Computed values

formula & system & functional & remark & ¹⁷O quadrupole coupling constant [MHz] & spin density integrated over the atom's Voronoi cell [electrons] \\
\hline
ferroelectric orthorhombic HfO$_2$ & complex of a Ti-for-Hf substitution and a Sc-for-Hf substitution (TiHf–ScHf), charge 0, spin 1/2, about C1 symmetry, nucleus: O with 1 Ti at 2.03 Å and 2 Hf at 2.08 to 2.16 Å, 2.56 Å from the atom with the most spin & r²SCAN on HSE06 geometries & a lower, rearranged state exists; the electron may be partly the host's own & -1.46 & 0.090 \\